Calculated properties

MnP-type molybdenum monoarsenide | r2SCAN meta-GGA | ρλ along the worst axis 27.4 ×10⁻¹⁶ Ω m²
Al6Ru5Mg in Immm | r2SCAN meta-GGA | ρλ along the worst axis 29.4 ×10⁻¹⁶ Ω m²
In2RhMg8 in Immm | r2SCAN meta-GGA | ρλ along the worst axis 16.8 ×10⁻¹⁶ Ω m²
IrMg5Y in Cmcm | r2SCAN meta-GGA | ρλ along the worst axis 31.1 ×10⁻¹⁶ Ω m²
niobium dioxide (NbO2) in P2/c | r2SCAN meta-GGA | ρλ along the worst axis 81.4 ×10⁻¹⁶ Ω m²
PaYS3 in Pnma | r2SCAN meta-GGA | ρλ along the worst axis 166 ×10⁻¹⁶ Ω m²
SnCu3Pd4 in P4/mmm | r2SCAN meta-GGA | ρλ along the worst axis 14.8 ×10⁻¹⁶ Ω m²
CeAmIn6 in P4/mmm | r2SCAN meta-GGA | ρλ along the worst axis 23.4 ×10⁻¹⁶ Ω m²
In3Mg2La in P63/mmc | r2SCAN meta-GGA | ρλ along the worst axis 21.2 ×10⁻¹⁶ Ω m²
WCoIr2 in Amm2 | r2SCAN meta-GGA | ρλ along the worst axis 41.3 ×10⁻¹⁶ Ω m²
Fe9Ti2Zr in R-3m | r2SCAN meta-GGA | ρλ along the worst axis 24.0 ×10⁻¹⁶ Ω m² | charge-current spin polarization Pj 16 %
Cu4LaP2 in R-3m | r2SCAN meta-GGA | ρλ along the worst axis 29.5 ×10⁻¹⁶ Ω m²